Computed values

FeNi4 in I4/m; MACE-MPA-0 (machine-learned potential); polycrystalline shear modulus in the Voigt-Reuss-Hill approximation 93.96 GPa; Young's modulus E in the Hill approximation 244.0 GPa; ν<sub>VRH</sub> 0.298; longitudinal sound velocity v<sub>l</sub> (polycrystalline) 6.141 km/s; aggregate shear-wave velocity V<sub>S</sub> 3.291 km/s; Debye temperature from elastic constants 490.1 K
MnK<sub>3</sub>O<sub>4</sub> in I-42m; HSE; theoretical E<sub>g</sub> 3.80 eV
CdPb<sub>5</sub>SeTe<sub>5</sub> in P3m1; GLLB-SC; harmonic mean of the directional hole effective masses 0.272 m₀
H<sub>3</sub>Se<sub>2</sub> in P1, at 1 GPa; HSE06+D3; longest Se–X distance (X = first-shell neighbor) 1.484 Å; relative volume change -13.02 %
CoNbHfSi<sub>2</sub> in C2/m, +1.5% biaxial strain in the (010) plane; r²SCAN; volume 14.9 Å3/atom
NiCuTl<sub>2</sub>Cl<sub>6</sub> in P-3m1; HSE12s; net magnetic moment μ 0.30 μB per atom
ordered Sn<sub>2</sub>HgS<sub>1.5</sub>Te<sub>1.5</sub> in Pm; r²SCAN (remark: doubtful: it includes the strain energy of another functional's geometry); formation energy -0.25 eV per atom
C8H6CrS4 in P-1; LDA; volume 13.1 Å3/atom
H2GaCl5 in P1; HSE06+D3; electron effective mass m* 0.77 m₀
Pd<sub>4</sub>OsSc<sub>5</sub> in P4/mmm; AM05; DOS near E<sub>F</sub> (about ±0.2 eV) 0.525 states/eV per atom
CdGaAsSe in R3m; vdW-DF2 (remark: without LO-TO splitting); highest optical phonon frequency at Γ 206 cm^-1
Mn<sub>3</sub>CdSe<sub>2</sub>Te<sub>2</sub> in R3m, at 1 GPa; r²SCAN (remark: not the ground state); net magnetic moment μ 1.87 μB per atom
Ta<sub>2</sub>Hf<sub>3</sub>N<sub>5</sub> in C2/m; r²SCAN; DOS near E<sub>F</sub> (about ±0.2 eV) 0.276 states/eV per atom
ordered Cs<sub>0.5</sub>Li<sub>0.5</sub>Sn<sub>2</sub>Cl<sub>5</sub> in I422; HSE06@PBE; theoretical lowest direct band-gap energy E<sub>dir</sub> 3.765 eV
Ni<sub>5</sub>Fe<sub>3</sub> in Cmmm; EAM (force field) (remark: without LO-TO splitting); highest optical phonon frequency at Γ 308 cm^-1
InAl3N2Sb2 in Cmm2; GGA-PBEsol; volume 19.4 Å3/atom
Ni<sub>3</sub>PtS<sub>6</sub> in R-3, R-3 order with 50% unlike pairs; SOGGA; DOS near E<sub>F</sub> (about ±0.4 eV) 0.563 states/eV per atom
Sn3Br4I2 in P-3m1; LDA; electron effective mass m* 0.50 m₀
ordered In<sub>0.8</sub>Al<sub>0.2</sub>P<sub>0.8</sub>As<sub>0.2</sub> in R3m; GGA-PBEsol; volume 24.9 Å3/atom
Cu<sub>2</sub>BeI<sub>4</sub> in I-42m; GGA-PBEsol; elastic constant C<sub>13</sub> 23.24 GPa; elastic constant C<sub>33</sub> 40.64 GPa; elastic constant C<sub>44</sub> 21.22 GPa; ν<sub>VRH</sub> 0.278; longitudinal sound velocity v<sub>l</sub> (polycrystalline) 2.928 km/s; aggregate shear-wave velocity V<sub>S</sub> 1.623 km/s
PdNiCo<sub>2</sub> in P4/nmm; PBEsol+DMFT; largest screened d-shell local moment in the paramagnetic phase 1.525 μ_B; maximum equal-time d-shell moment 1.846 μ_B; quasiparticle mass renormalization 3.590
Cd<sub>2</sub>Zn<sub>2</sub>Y<sub>2</sub>Mg in P-1; WC; DOS near E<sub>F</sub> (about ±0.4 eV) 0.603 states/eV per atom
Pd<sub>2</sub>TiMg in Cmmm; GGA-PBEsol; volume 15.5 Å3/atom
ordered Cu<sub>2</sub>Zn<sub>0.5</sub>Hg<sub>0.5</sub>GeSSe<sub>3</sub> in Cm, +1.5% biaxial strain in the (001) plane; GAM; volume 24.3 Å3/atom